Q: What does r2SCAN+rVV10 give for a free-standing (110) slab of polar orthorhombic (Pca21) HfO2 with 8 cation layers (P ∥ c, 3 × (O → 2 F) per face, 36 Å² cell) (remark: not checked against measurements; it may have no barrier to the lower form; only metastable)?
A: The mean bond length of F bound to 1 cation (at the surface) is 1.88 Å, the mean Bader charge of F bound to 1 cation (at the surface) is -0.65 e, the mean bond length of F bound to 2 cations (at the surface) is 2.13 Å, the mean Bader charge of F bound to 2 cations (at the surface) is -0.75 e, the mean bond length of F bound to 3 cations (at the surface) is 2.25 Å and the mean Bader charge of F bound to 3 cations (at the surface) is -0.76 e.